With hybrid DFT (HSE06), we obtain for ScAgV2O7 (space group C2, #5) a mean atomic volume of 14 Å^3/atom. Calculations on Rb2TeCl4Br2 (space group I4/mmm) (+1.6% uniaxial strain along [110]) with hybrid DFT (HSE06) yield a mean atomic volume of 34 Å^3/atom. With DFT-PBEsol, we obtain for ZrTiTa12W2 (space group Fm-3) (+3% uniaxial strain along [110]) a mean atomic volume of 18 Å^3/atom. Calculations on Ba6Mo2N6O (space group R-3) with DFT (r2SCAN) yield a mean atomic volume of 22 Å^3/atom. With PET-OMat-S (machine-learned potential), we obtain for AuIn5 (space group Cmmm, #65) a mean atomic volume of 26 Å^3/atom. Calculations on BaZnPb2 (space group I4/mmm) (+0.5% uniaxial strain along [110]) with MACE-MPA-0 (machine-learned potential) yield a mean atomic volume of 31 Å^3/atom. Calculations on Pb3SnHgS5 (space group R3m) with OFR2 yield a mean atomic volume of 24 Å^3/atom. With hybrid DFT (HSE06), we obtain for RbAuF6 (space group R-3, #148) (+0.5% biaxial strain in the (0001) plane) a mean atomic volume of 17 Å^3/atom.